First-principles data

Compound, Space group, Functional, Elastic constant C44 [GPa], Poisson's ratio (Hill), Polycrystalline longitudinal sound velocity [km s⁻¹], Transverse elastic wave velocity in the polycrystal [km s⁻¹], ΘD (elastic) [K]
TaNb4Ge3, #140, PET-OMAD-S (machine-learned potential), 64.39, 0.283, 5.497, 3.025, 395.6
HfPd4Al3, #166, PET-OMAD-S (machine-learned potential), 43.96, 0.369, 4.782, 2.177, 295.6